## hydrogen-passivated (2×1) reconstruction of the silicon (001) surface, outside the reaction site, reaction SiH3Cl(g) → SiH3* + Cl* (dissociative adsorption) at the two atoms of one dimer (bare Si and bare Si), A = 2.36 nm² per surface cell
RPBE//r2SCAN+rVV10 results
remark: not checked against measurements
binding energy before reaction (negative if bound): 0.33 eV
reaction energy relative to the separated reactants: -1.81 eV

## amorphous SiO2 with 1.4 free OH per nm², etch step (*O)3SiF + HCl(g) → (*O)2SiClF + *OH (HCl breaking the Si-O back bond), at the Si that starts bonded to F at 1.58, O at 1.63, O at 1.63 and O at 1.65 Å, whose 1.65 Å bond breaks, 1.45 nm² cell
RPBE//r2SCAN+rVV10 results
remark: not checked against measurements; one patch of a glass that a learned potential made; one site of one small amorphous model; the surface is metastable, as it has a lower form
binding energy of the reactant to the surface (negative if bound): 0.16 eV